* CoZn (I41/amd): r²SCAN (remark: the magnetic order is undecided) net magnetic moment μ 0.78 μ_B/atom
* Ba2Pt3Ag8Cd6 (R-3m): r²SCAN net magnetic moment μ 0.00 μ_B/atom
* Ca3BiCuTi3O12 (P1): r²SCAN net magnetic moment μ 0.00 μ_B/atom
* MgCdB (P-3m1): r²SCAN net magnetic moment μ 0.00 μ_B/atom